K2CaTa2O7 (I4/mmm, tetragonal) by MACE-MPA-0 (machine-learned potential) -> incompressibility 100 GPa
Cs2GeCl5I (I4mm, tetragonal) by r²SCAN+D3(BJ) -> static k value 6.1